crystal  symmetry  method  theoretical band gap [eV]
monoclinic PtTiS2Se2  P2/m  B3LYP  1.1